DFT results

PBEsol, for the best-conducting or the mean polarisation predicts that diplatinum silicide (space group No. 139) (wavelength: 633, thickness: 10) (remark: above a zero of ε1 at 3.43 eV that is too damped to count) has a lowest plasmon energy for the most conductive or the average polarisation of 21.50 eV.
r2SCAN gives Mg2In3CrS8 (space group No. 166) a maximum atomic magnetic moment μ_max of 2.82 μ_B, a saturation magnetisation μ_0M_s of 0.00 T and an E(lowest non-FM order) − E(FM) of -5 meV per magnetic atom.
HSE06, on the structure from r²SCAN+U, of the electrons alone, at long wavelengths gives manganese orthotitanate (space group No. 74) a double refraction of 0.187 and an index of refraction (n) of 2.175.
r2SCAN gives TbNbRu2 (space group No. 123) a volume per atom of 17.6 Å³ per atom.
r2SCAN predicts that barium gallate (space group No. 11) has a highest principal lattice thermal conductivity (LTC) at 300 K from an r2SCAN phonon BTE calculation of 7.96 W/(m·K).
r²SCAN+rVV10 gives a (3 1 0) slab of Sc2GeTe4 (space group No. 122) an E_surf of 0.33 J/m^2.
at 0 K, r²SCAN+rVV10 gives hexagonal cadmium telluride a largest clamped electro-optic coefficient of 6.11 pm/V, a clamped (n³r)_max of 121.6 pm/V and a maximum clamped n³r/ε (ε along the applied field) of 11.68 pm/V.
r2SCAN predicts that SrMg9Al3 (space group No. 12) has a theoretical E_gap of 0.00 eV.